First-principles data

F-43m GaAs(110) on Pnnm FeAs2(010) by r²SCAN+rVV10 -> W_sep 0.83 J m-2, d_min (film–substrate) 2.43 angstrom, dipole potential step across the interface -0.53 eV
CaZrO3(100) on Ir(100) by r²SCAN+rVV10 (remark: an idealized interface; this method failed its lab check) -> inverse interface capacitance (electronic and ionic response) 0.0 m²/F, additional equivalent oxide thickness (EOT) including ionic relaxation 0.0 angstrom